First-principles data

crystal; symmetry; case; functional; volume per atom [Å³ per atom]
Li₂Cd₂Se₃; P-4m2, tetragonal; no spin; r2SCAN; 24.2